Computed values

monoclinic HfO₂ (P2₁/c), Coᵢ, charge +1, spin 1, about Ci symmetry, nucleus: Hf with 7 O at 2.04 to 2.24 Å, 3.79 Å from the atom with the most spin, mean of 2 alike by DFT-HSE06 (remark: hardly checked against measurements for such a metal; the isotropic part lacks core polarization) => ¹⁷⁷Hf A-tensor eigenvalue of smallest magnitude 0.27 MHz, intermediate-magnitude principal value of the ¹⁷⁷Hf hyperfine tensor 0.39 MHz, largest-magnitude principal value of the ¹⁷⁷Hf hyperfine tensor 0.77 MHz